DFT results

| compound | system | functional | mean Born effective charge of N, ⊥ c [e] | average Born effective charge of N, ∥ c [e] |
|---|---|---|---|---|
| wurtzite AlN with 8.33% Zn and 8.33% Hf on the cation sublattice | (0001) film, in-plane biaxial strain +2%, a single quasi-random Al40Zn4Hf4N48 configuration | r2SCAN+rVV10 | -2.60 | -2.83 |